Simulation summary

the ordered Ga0.8Al0.2As0.8Sb0.2(11-20) surface (R3m) (thickness t = 8.1 Å) was studied in DFT (LDA), where its conduction band minimum below the vacuum level equals 4.10 eV.
Within DFT-r2SCAN, S_C (next to 2 Hf, 3 Ta and 1 V) in VTa4HfC4 (P2/m) (1 in every 16 substituted) is found to have a substitution energy E_sub of 1.34 eV.
Within HSE06+D3(BJ), a neutral Pt-on-Ti antisite in TiPt2S2Se4 (P-3m1) (36-atom cell) (remark: doubtful: the average over energy may be far from the value at the Fermi level itself, and can even change the other way) is found to have an average DOS within approximately ±0.4 eV of the Fermi level of 0.167 states/eV per atom.
Within HSE03, the Al4Nb2La(100) surface (I4/mmm) (thickness t = 7.0 Å) is found to have a work function φ of 4.30 eV.
Within DFT-HSE06, the Sn2NiAuPd(11-20) surface (P3m1) (thickness t = 6.5 Å) is found to have a work function φ of 4.52 eV.
Ni3Co (Imm2) was studied in MEAM (force field) (remark: without LO-TO splitting), where its highest-frequency Γ mode without LO–TO splitting equals 311 cm^-1.
Neutral Cl_i in MnCaCsCl6 (C2) (supercell size: 27 atoms) was studied in AM05, where its total magnetic moment per cell equals 11 μ_B and its maximum local spin moment equals 3.632 μ_B.
VCoBa2O6 (Fm-3m) was studied in DFT-PBEsol (remark: doubtful: the run may have ended in a false, metastable or unconverged electronic or spin state), where its elastic constant C44 equals 114.1 GPa, its largest normal-mode wavenumber at the simulation cell's Brillouin-zone center equals 621.7 cm^-1 and its maximum local spin moment equals 2.305 μ_B.